Computed values

rubidium sodium niobium oxide (Rb2NaNbO4) [I-42m, #121] / PBEsol / elastic constant C33: 81.35 GPa / elastic constant C44: 1.13 GPa / Poisson's ratio (Hill average): 0.425